[r2SCAN + spin-orbit coupling] ZnIn2Se4 (space group I-4), holes: Seebeck coefficient α for a doping density of 1e+18/cm³ at 600 K = 629 μV K⁻¹, Seebeck coefficient α for a doping density of 1e+19/cm³ at 600 K = 432 μV K⁻¹, Seebeck coefficient α for a doping density of 1e+20/cm³ at 600 K = 246 μV K⁻¹, Seebeck coefficient α for a doping density of 1e+21/cm³ at 600 K = 104 μV K⁻¹
[r2SCAN+U] MnO2 (space group Fd-3m): frequency of the highest phonon mode = 680 cm^-1, highest LO phonon frequency at Γ = 656 cm^-1, phonon band center = 445 cm^-1, Debye temperature from the mean lattice vibrational frequency = 854 K, width of the widest forbidden frequency range between phonon bands = 0 cm^-1, zero-point energy = 82.8 meV/atom
[r2SCAN + spin-orbit coupling] SrBiO3 (space group #15) (remark: The undoped crystal's own electrons and holes change the coefficient by 10 μV/K or more up to 10¹⁸ per cm³ at 600 K and up to 10¹⁹ at 900 K, and the second set's often at heavier doping and lower temperature too. Those values, of which some even have their sign reversed, hang on the gap, and on giving electrons and holes the same relaxation time. r2SCAN usually makes a gap too narrow. HSE06 gives these bands a gap of 1.29 eV): ni at 600 K = 4.7e+16 cm^-3, ni at 900 K = 1.3e+18 cm^-3
[r2SCAN+rVV10] BaS3 (space group #113) (remark: without LO-TO splitting): highest phonon wavenumber at q = 0 (without LO–TO splitting) = 468 cm^-1
[r2SCAN + spin-orbit coupling] CdSc2S4 (space group #227): intrinsic Seebeck coefficient at 900 K = -315 μV K⁻¹
[r²SCAN] half-Heusler LuNiBi: peak electromechanical coupling k² of the shear thickness mode = 0.6 %, maximum e31,f = 0.29 C/m2, (e31,f²/ε)_max = 0.4 GPa
[r2SCAN+rVV10] Ba2CaAl2As4 (space group #12), at 600 K: κ_lat = 1.4 W/m-K, isotopically pure κph = 1.4 W/m-K, phonon thermal conductivity κph in grains of size 100 nm = 1.1 W/m-K, lattice heat diffusivity = 0.92 mm²/s, isochoric heat capacity per unit volume = 1.53 MJ/(m³ K), heat-capacity-weighted anharmonic linewidth (% of frequency) = 3.1
[r²SCAN] InAl2N3 (space group #36), at 600 K: median heat-carrier MFP = 250 nm, median phonon group velocity (heat-carrying modes) = 4.2 km s⁻¹, median relaxation time τ of the heat carriers = 57 ps
[r2SCAN+U] Ba3MnTa2O9 (space group P-3m1), at 600 K: frequency at 50% cumulative lattice thermal conductivity = 70 cm^-1, frequency at 90% cumulative lattice thermal conductivity = 321 cm^-1
[HSE06 + spin-orbit coupling] tetragonal As2O5, conduction-band electrons: Seebeck coefficient α for a doping density of 1e+18/cm³ at 300 K = -371 μV K⁻¹, Seebeck coefficient α for a doping density of 1e+19/cm³ at 300 K = -184 μV K⁻¹, Seebeck coefficient α for a doping density of 1e+20/cm³ at 300 K = -54 μV K⁻¹
[r²SCAN] GdO2 (space group #12), at 300 K: grain-interior phonon thermal conductivity parallel to a at 100 nm grain size = 8.3 W/m-K, lattice thermal conductivity κL of an individual 100 nm crystallite along the b axis = 7.7 W/m-K, c-axis lattice thermal conductivity of a single 100 nm grain = 5.8 W/m-K
[r²SCAN] CsNaTiO3 (space group Cmcm), at 300 K: frequency ω at which the normalized cumulative κL of 100 nm grains reaches 50% = 88 cm^-1, frequency ω at which the normalized cumulative κL of 100 nm grains reaches 90% = 449 cm^-1
[r²SCAN] Sn2P2S6 (space group #7): Fröhlich binding energy for holes = 59 meV, Fröhlich binding energy for electrons = 50 meV
[r²SCAN] Ba2Mn3Sb2O2 (space group #139): pressure coefficient dω/dp of the highest optical phonon = 6.8 cm-1/GPa, mode Grüneisen parameter γ of the highest optical phonon = 1.07, γ_min for phonon modes with ω ≥ 50 cm-1 = 0.74, bulk modulus = 55 GPa
[r²SCAN] Rh2Si (space group #62): resistivity ρ at 300 K = 53 μΩ cm
[r2SCAN + spin-orbit coupling] Cu2TeSe3 (space group #9) (remark: The undoped crystal's own electrons and holes change the coefficient by 10 μV/K or more up to 10¹⁹ per cm³ at 600 K and up to 10²⁰ at 900 K, and the second set's often at heavier doping and lower temperature too. Those values hang on the gap, and on giving electrons and holes the same relaxation time. r2SCAN usually makes a gap too narrow. HSE06 gives these bands a gap of 0.97 eV): ni at 300 K = 6.4e+15 cm^-3, ni at 600 K = 1.7e+18 cm^-3, ni at 900 K = 1.8e+19 cm^-3